First-principles data

Within r2SCAN-D4//ωB97X-D3(BJ), gaseous RhCp(CO)(OH2) (name: aqua(carbonyl)(cyclopentadienyl)rhodium) (remark: not checked against measurements; lacks the spin-orbit correction) is found to have an anion vertical detachment energy (the anion is in loosely held pieces) of 2.22 eV.
gaseous HfCpF3 (name: (cyclopentadienyl)trifluorohafnium) was studied in r2SCAN-D4//ωB97X-D3(BJ) (remark: not checked against measurements; the ion is at best metastable), where its anion vertical detachment energy equals 1.31 eV.
gaseous CoBr(CO)3 (name: bromotricarbonylcobalt) was studied in ωB97M-V//ωB97X-D3(BJ) (remark: not checked against measurements), where its anion vertical detachment energy equals 2.40 eV.
Within PBE0-D3(BJ)//ωB97X-D3(BJ), gaseous MoOCl(NEtMe) (name: chloro(ethylmethylamido)oxomolybdenum) (remark: not checked against measurements) is found to have an anion vertical detachment energy of 1.27 eV.
Within CCSD(T)//ωB97X-D3(BJ), gaseous TeOCl (name: chlorooxotellurium) (remark: not checked against measurements; a ground state's spin is unsure) is found to have an anion vertical detachment energy of 2.32 eV.
Within ωB97M-V//ωB97X-D3(BJ), gaseous TaClBr2 (name: dibromochlorotantalum) (remark: not checked against measurements) is found to have an anion vertical detachment energy of 1.88 eV.
gaseous W(OMe) (name: methoxotungsten) was studied in ωB97M-V//ωB97X-D3(BJ) (remark: not checked against measurements), where its anion vertical detachment energy equals 1.19 eV.
gaseous Ru(C6H6)2 (name: bis(benzene)ruthenium) was studied in r2SCAN-D4//ωB97X-D3(BJ) (remark: not checked against measurements; the ion is at best metastable), where its anion vertical detachment energy (the anion is rearranged) equals 1.16 eV.
gaseous C2HCl3 (name: trichloroethylene) was studied in r2SCAN-D4//ωB97X-D3(BJ) (remark: not checked against measurements), where its anion vertical detachment energy equals 2.89 eV.
gaseous MnI3 (name: manganese triiodide) was studied in ωB97M-V//ωB97X-D3(BJ) (remark: not checked against measurements; includes a large, rough spin-orbit shift; spin-contaminated; probably a little low, as the bonds to iodine come out too short), where its anion vertical detachment energy equals 4.83 eV.
Within ωB97M-V//ωB97X-D3(BJ), gaseous Ta(SH) (name: (sulfanyl)tantalum) (remark: not checked against measurements) is found to have an anion vertical detachment energy of 1.03 eV.
Within CCSD(T)//ωB97X-D3(BJ), gaseous iPr (name: isopropyl radical) (remark: not checked against measurements; more diffuse functions might bind the anion more; the ion is at best metastable) is found to have an anion vertical detachment energy of 0.18 eV.
gaseous BMe2(OAc) (name: (acetato)dimethylborane) was studied in CCSD(T)//ωB97X-D3(BJ) (remark: not checked against measurements; the ion is at best metastable), where its anion vertical detachment energy equals 0.96 eV.
Within r2SCAN-D4//ωB97X-D3(BJ), gaseous WI (name: tungsten monoiodide) (remark: not checked against measurements; includes a large, rough spin-orbit shift; a ground state's spin is unsure; probably a little low, as the bonds to iodine come out too short) is found to have an anion vertical detachment energy of 1.44 eV.
Within PBE0-D3(BJ)//ωB97X-D3(BJ), gaseous RhOF2 (name: difluorooxorhodium) (remark: not checked against measurements; the double hybrid and the other functionals disagree) is found to have an anion vertical detachment energy of 3.87 eV.
gaseous HfI(NMe2)3 (name: tris(dimethylamido)iodohafnium) was studied in PBE0-D3(BJ)//ωB97X-D3(BJ) (remark: not checked against measurements; probably a little low, as the bonds to iodine come out too short; the ion is at best metastable), where its anion vertical detachment energy equals 1.01 eV.